| Crystal | System | Functional | Remark | Result |
|---|---|---|---|---|
| an isolated pair of neutral Mg and Co atoms | lowest electronic state found, relative to the separate atoms | scalar-relativistic PBE0 | not checked against measurements | pair interaction energy at an interatomic distance of 1.6 Å 4.660 eV; pair interaction energy at an interatomic distance of 1.8 Å 1.900 eV; pair interaction energy at an interatomic distance of 2 Å 0.458 eV; pair interaction energy at an interatomic distance of 2.2 Å -0.235 eV |
| CHCHO* → HCO* + CH* on Mo(110) | - | rev-vdW-DF2 | not checked against measurements | energy of reaction with all species adsorbed separately -0.55 eV |
| gaseous Co(PF3)3⁻ | singlet, anion of: tris(trifluorophosphine)cobalt | ωB97X-D3(BJ) | - | zero point energy (ZPE) 0.848 eV |
| 3R-stacked bilayer WS2 (AbA BcB) | at 8 GPa vertical pressure, sites listed from the bottom up, capitals for anions | HSE06 on r2SCAN+rVV10 geometries | not checked against measurements | calculated bandgap 1.32 eV |
| H_i in a-In-Ga-Zn-O (In:Ga:Zn = 1:4:1) | total charge -1, r(In–H) = 1.83 Å, r(H···O) = 2.66 Å to the nearest O | DFT (r2SCAN) | a learned potential made the glass; this method's wavenumbers just missed their lab check | top harmonic frequency among the H vibrations 1466 cm-1; net charge on H by Bader partitioning -0.45 e |
| vacancy-compensated Ba-doped Pca2₁ HfO2, Ba on 3.12% of cation sites and vacancies on 1.56% of O sites | single-domain (111) epitaxial film at +3% in-plane biaxial strain, single Hf31BaO63 SQS, 1 ∥ long axis, 3 ∥ polarization defined relative to the fluorite phase | DFT (LDA) | not checked against measurements | elastic modulus C44 79 GPa; elastic modulus C55 60 GPa; elastic modulus C66 98 GPa |
| tetragonal (P4mm) KNbO3(001) sandwiched between short-circuited Al(001) electrodes | 16 cation planes thick, ending in NbO2 below and KO above, fcc Al strained to fit the film, abrupt single-domain model | PBEsol on r2SCAN+rVV10 geometries | not checked against measurements; an electrode reconstructed; sensitive to the k-mesh; carriers spilled into the film in r2SCAN+rVV10, so barriers and fields reflect a pinned band edge, not the interface; such voltages were far off in lab checks, mostly with the wrong sign | V_built-in (top-electrode minus bottom-electrode electron barrier, zero electric displacement) 0.22 V |
| gas-phase ligand exchange RuCp2 + Al(CH3)3 → Ru(CH3)Cp + Al(CH3)2Cp | - | r2SCAN-D4 on a saddle from the learned potential OrbMol-v2 | not checked against measurements; DFT didn't confirm this saddle | electronic energy of the transition state for step 1 of 2 on the singlet pathway relative to the separated reactants 131.9 kJ/mol |